First-principles data

amorphous InGaZnO4 (cooled at 270 K/ps), O atom (neighbours Ga at 1.82 Å (which has 4 O), In at 2.03 Å (4 O), Zn at 2.18 Å (3 O); 1.95 Å from the defect) at an O vacancy holding one H (charge 0; as H on metal; the missing O was bonded to 1 In, 1 Ga and 1 Zn; nearest metals Zn at 1.4 Å, Ga at 2.0 Å, In at 3.0 Å, In at 3.2 Å and Ga at 3.3 Å)
functional: r2SCAN
remark: a learned potential made the glass; it may ionize in a larger cell; this form is never the stable one in HSE06
s-orbital spin population in the atom's PAW sphere: 0.006 electrons
p component of the local spin magnetization in the PAW sphere: 0.095 electrons

V_O near the a-Y₂O₃/a-SiO₂ interface, 1.3 Å into the amorphous Y2O3 from interface 1, total charge +1, reaction: H in the O vacancy → the vacancy + H on a nearby anion
functional: HISS + transition-state theory with a kT/h prefactor
remark: one path at one site in one model; not checked against measurements
log10 of the forward rate constant (s⁻¹) from the ZPE-corrected barrier at 125 °C: -24.9
log10 of the forward rate constant (s⁻¹) from the ZPE-corrected barrier at 400 °C: -9.2

polar orthorhombic (Pca21) Hf₀.₅Zr₀.₅O₂ with Cd on 3.12% of the cation sites and compensating vacancies on 1.56% of the O sites, stress-free, one quasi-random Zr16Hf15CdO63 cell, uniform polarization reversal through the tetragonal structure
functional: r2SCAN+rVV10
average relative displacement of anions and cations on polarization reversal: 0.537 angstrom
anion effective charge Z_eff averaged over its displacement: -1.96 e

amorphous In-Ga-Zn oxide (In:Ga:Zn = 2:1:1), O atom (neighbours Ga at 1.89 Å (which has 4 O), Zn at 2.02 Å (4 O), In at 2.27 Å (6 O), In at 2.35 Å (6 O)), defect-free, quenched sample 6
functional: r2SCAN
remark: not checked against measurements; a learned potential made the glass
initial-state oxygen 1s core-electron binding energy minus its mean value in the film without defects: 0.05 eV

Co/Si-terminated CoSi(100) with adsorbed SiH₂Cl₂
functional: detailed balance with unit sticking on r2SCAN+rVV10//rev-vdW-DF2
remark: the same calculation in rev-vdW-DF2 missed its lab check on binding energies; some starts fell apart, so it may be short-lived; the slab's lower magnetic state isn't used
log10 of the rate constant for desorption in s⁻¹ at 200 °C: -2.5
log10 of the rate constant for desorption in s⁻¹ at 300 °C: 0.8
log10 of the rate constant for desorption in s⁻¹ at 400 °C: 3.1

a 5-atom Ag cluster on bare wurtzite ZnO(10-10), unreacted with the surface
functional: r2SCAN+rVV10
remark: this method missed its lab check; the heaped form may be barely stable, or a saddle
energy of the heaped or upright form less the flat-lying form: 0.58 eV

amorphous Si₃N₄ with 4.3×10¹⁴ cm⁻² NH₂ and 4.3×10¹⁴ cm⁻² NH, reaction MoOF4 → MoOF3* + F* at a full inhibitor layer of acetic acid (bound by AcOH + NH2* → C2H3O2* + NH3; 4.3 per nm²), 1.16 nm² cell, gas at 10 Pa
functional: transition-state theory on r2SCAN+rVV10
remark: not checked against measurements; from a constrained structure, not a true saddle; its edge-sharing tetrahedra may be unusually reactive; one patch of a glass that a learned potential made; other bonds change too; the product can fall back, so it assumes a further step that takes 1 s; the slab has a lower form; the true top may be higher; with estimated vibrations
log10 of the net turnover frequency in s⁻¹ at 250 °C, neglecting competing reactions: 0.0
log10 of the net turnover frequency in s⁻¹ at 400 °C, neglecting competing reactions: -2.3
log10 of the net turnover frequency in s⁻¹ at 550 °C, neglecting competing reactions: -4.2

α-aluminum oxide, Oᵢ-La_Al complex, charge +1, C1 symmetry, local vibrational mode: the only one, mainly a stretch of O-O
functional: r2SCAN
remark: its lab check passed, but had no case like this
harmonic wavenumber shift Δν on substituting ¹⁸O for ¹⁶O at the defect's oxygen site: -30.9 cm^-1
Δω_harm (¹⁶O → ¹⁸O, one O at 1.35 Å from the defect O): -29.8 cm^-1

AlH(CH₃)₂I* → AlH(CH₃)I* + CH₃* on Al-terminated θ-CuAl₂(001)
functional: r2SCAN+rVV10//rev-vdW-DF2
remark: the same calculation in rev-vdW-DF2 missed its lab check
forward activation barrier from the adsorbed reactant: 0.53 eV

gaseous Rh(CO)3(NO), name: tricarbonyl(nitrosyl)rhodium
functional: ωB97M-V//ωB97X-D3(BJ)
Rh 4d component of the MO emptied upon vertical ionization: 44 %
O 2p component of the MO emptied upon vertical ionization: 20 %
N 2p component of the MO emptied upon vertical ionization: 12 %
C 2s component of the MO emptied upon vertical ionization: 11 %
C 2p component of the MO emptied upon vertical ionization: 10 %
fraction of the orbital vacated by vertical ionization not spanned by the occupied free-atom shells: 4 %

aqueous cleavage of the Si-O bond of Si(CH=CH2)(OH)2-OSiH3 (a cluster model of a low-k film or a silane's monolayer) by H3PO4, 3 further explicit waters, etchant at 1 mol/L, associative path
functional: PBE0-D3(BJ)/SMD//B3LYP-D4
remark: this method missed its lab check; in ωB97M-V/SMD it lies below a neighboring minimum, so is no barrier from that side
Gibbs free energy change from the isolated reactants to transition state 3 (silicon–oxygen bond scission) at 25 °C: 67.8 kJ mol⁻¹

the reaction Ti(CH3)2* + H* → Ti(CH3)* + CH4* on Si-terminated TiSi(210) (axes b < c < a)
functional: optB88-vdW//rev-vdW-DF2
remark: the same calculation in rev-vdW-DF2 missed its lab check; the saddle is only one stage's, and another may be higher; a lower minimum lies just before the saddle; DFT didn't follow the whole path
activation energy relative to the separately adsorbed reactants: 0.75 eV